Li3Co5O10 (C2/m, no. 12), element: Li
functional: harmonic phonons (r2SCAN+U, with PBEsol+U's Born charges)
r2SCAN+U rms vibrational amplitude of Li per Cartesian direction at 0 K: 0.093 Å
r2SCAN+U rms vibrational amplitude of Li per Cartesian direction at 298 K: 0.130 Å